According to r2SCAN meta-GGA, TiTlB (space group Cmcm) has a volume of 16 Å³ per atom.
At the HSE06+D3 level, KMo₂O₄F₅ (space group Pnma, #62) shows a calculated band-gap energy of 4.7 eV.
At the r2SCAN-L level, TiRh₃Ga₂ (space group P4/nmm, #129) shows a magnetic moment per atom of 0.0 μB/atom.
At the HSE06 hybrid DFT level, Mg16Ge16AsN31 (space group P1) shows a calculated Eg^SOC of 3.10 eV.
At the r2SCAN meta-GGA level, Cu₂₄Al₇Pb(111) surface (space group Fm-3m, #225) shows a surface energy of 1.5 J/m^2.
According to r2SCAN+U, BaMn₃(P₂O₇)₂(111) surface (space group P2₁/c, #14) has a surface energy of 0.8 J/m^2.
At the HSE06 hybrid DFT level, BC₂N (space group Cm, #8) shows a calculated band-gap energy of 2.0 eV. As measured, BC2N (phase not stated) has a band gap of 2.0 eV.
At the r2SCAN meta-GGA level, InReO₄ (space group I4₁/a, #88) shows a density of 5.77 g/cm3, an energy relative to competing phases of 193 meV/atom and an atomisation energy per atom of 5.13 eV atom⁻¹.
According to DFT-LDA, MoC(112) surface (space group I4₁md, #109) has a surface energy of 4.0 J/m^2.
According to HSE06 hybrid DFT, Ca₂MnIn₂As₂Te₂ (space group P6₃/mmc, #194) has a calculated smallest direct gap of 1.13 eV and a calculated Eg^SOC of 1.06 eV.
According to r2SCAN meta-GGA, BeAl₂GeN₄(102) surface (space group I-42m, #121) has a VBM depth below vacuum of 5.3 eV.
At the r2SCAN meta-GGA level, β-PbO₂ (space group P4₂/mnm, #136) shows a density of 9.39 g/cm3, an energy relative to competing phases of -45 meV/atom, an atomisation energy per atom of 3.80 eV atom⁻¹ and a N(EF) of 0.04 per eV per atom. When it is measured, the density is 9375 kg/m³, or 9.375 g/cm³ (tetragonal, 293 K) and the cohesive energy is 970.7 kJ/mol (standard enthalpy of atomisation at 298 K).
At the r2SCAN+rVV10 level, ZnInSbTe (space group Pmn2₁, #31) (anion: Sb) shows a reaction energy for hydrolysis to SbH₃ of 0.13 eV per H₂O.
According to DD-r2SCANH with spin-orbit coupling, Bi4O7 (space group P-1) has a difference between the lowest direct and fundamental band gaps (E_dir − Eg) in DD-r2SCANH of 0.15 eV.
According to r2SCAN meta-GGA, Ca₃Ga₂P₄ (space group Pnnm, #58) has a heat of formation of -1.1 eV atom⁻¹.
At the r2SCAN meta-GGA level, MgIn₂Al₆As₈Te (space group Cmc2₁, #36) shows a G-modulus of 35 GPa and a Young's modulus of 88 GPa.